Calculations on Mg4Sn3GeSb8 (P1) with PBEsol yield a volume of 33.6 Å³ per atom.